DFT results

r2SCAN+rVV10 gives Ni-site Co in CaNiN (P42/mmc) (1 in 8) (remark: doubtful: it includes the strain energy of another functional's geometry) a substitution energy of 0.22 eV. r2SCAN+rVV10 predicts that Pd substituting for Al in fluorite-type PtAl2 (Fm-3m) (1 in 16) (remark: doubtful) has a substitution energy of 1.16 eV. SevenNet-0 (machine-learned potential) predicts that W-site Cu in hexagonal WSi2 (P6222) (1 in 9) has a substitution energy of 1.38 eV. MACE-MPA-0 (machine-learned potential) predicts that Zn substituting for Ag (next to 5 Ag and 7 Au) in Au7Ag5 (C2/m) (1 in 15) has a substitution energy of -0.25 eV. DFT (PBEsol) gives Y substituting for Zr in ZrPtGa (P-62c) (1 in 12) a substitution energy of -0.09 eV. WC predicts that Ba-site Na in Ba3W2O9 (R-3c) (1 in 6) (remark: doubtful: it includes the strain energy of another functional's geometry) has a substitution energy of 5.57 eV. r2SCAN meta-GGA gives Ag substituting for Cu in Cu2B2SSe3 (C2) (1 in 8) a substitution energy of 0.68 eV. MACE-MPA-0 (machine-learned potential) gives Bi substituting for Se in Ge2SSe (P3m1) (1 in 9) (remark: doubtful: it includes the strain energy of another functional's geometry) a substitution energy of 1.22 eV.